DFT results

Crystal; Space group; Case; Functional; Result
CaMg5Se6; #12; -; hybrid DFT (HSE06); electron effective mass m* 0.34 mₑ
Fe4ZnGa3; R-3m; -1.6% uniaxial strain along [1-100]; HISS; "electronic density of states near the Fermi level (within about 0.2 eV) 0.202 states/eV per atom; spin polarisation in the vicinity of the Fermi level -19.37 %; largest local magnetic moment (spin contribution) 2.730 μ_B"
Na2LiSbSe4; I-4; -; hybrid DFT (HSE06); theoretical band gap 2.6 eV
Ti4CoAu; P4/mmm; -; OFR2; "electronic density of states near the Fermi level (within about 0.2 eV) 0.570 states/eV per atom; spin polarisation in the vicinity of the Fermi level 5.41 %; largest local magnetic moment (spin contribution) 0.852 μ_B"
Pt2In; P63/mmc; +1% biaxial strain in the (0001) plane; DFT (r2SCAN); lattice strain perpendicular to the (0001) planes -0.647 %
GeIr2Zn; #225; -; DFT (PBEsol); cell volume per atom 14 A^3/atom
As2Au2BaPb; #164; (11-20) plane strained biaxially by +1.6%; DFT (PBEsol); "electronic density of states near the Fermi level (within about 0.2 eV) 0.177 states/eV per atom; strain energy E_s 3.571 meV atom⁻¹; average in-plane stress (tensile positive) 1.484 GPa"
CoMoTi; #156; lattice fixed to that of WMoCo; DFT (r2SCAN); total magnetic moment per atom 0.7 μB per atom
post-perovskite MgGeO3; Cmcm; +1% biaxial strain in the (100) plane; DFT (r2SCAN); "longest Ge bond length in the first coordination shell 1.920 Å; lattice strain perpendicular to the (100) planes -0.210 %"
hcp platinum; #194; -; DFT (LDA); electronic density of states near the Fermi level (within about 0.2 eV) 1.774 states/eV per atom
Cs3O4Ta; #121; -; DFT (r2SCAN); cell volume per atom 28 A^3/atom
AgCuSnTe3; #11; -; DFT (r2SCAN); cell volume per atom 27 A^3/atom